Simulation summary

With TM, we obtain for a (1 0 0)-oriented surface of LaPtPdAl2 (P4/nmm, #129) (t_film = 8.7 Å) a density of states N(E) averaged over approximately EF ± 0.2 eV of 0.722 states/eV per atom.
With r2SCAN+D3(BJ)-ATM, we obtain for AgSn5Sb4 (I4/mmm) a density of states N(E) averaged over approximately EF ± 0.2 eV of 0.494 states/eV per atom.
Calculations on a (0 1 0)-oriented surface of YRuSi (Pnma, #62) (t_film = 6.4 Å) with PBEsol yield a density of states N(E) averaged over approximately EF ± 0.2 eV of 0.782 states/eV per atom.
With LDA, we obtain for PdSnSe3 (P21/m) a density of states N(E) averaged over approximately EF ± 0.2 eV of 0.397 states/eV per atom.